Simulation summary

| crystal | case | functional | Al-F distance (bond that the reaction forms) [Å] | Al-F Mayer bond order (bond that the reaction forms) |
|---|---|---|---|---|
| pre-reaction complex of the gas-phase ligand exchange ReF₆ + Al(CH₃)₂Cl → ReClF₅ + Al(CH₃)₂F | doublet state | ωB97X-D3(BJ) | 2.11 | 0.21 |